Calculated properties

[r2SCAN meta-GGA] Ag1 Al6 Cu2 Ni1 [No. 8], neutral aluminum monovacancy (VAl) (site 5 of 6), 30-atom cell: density of states within about 0.4 eV of the Fermi level = 0.212 states/eV per atom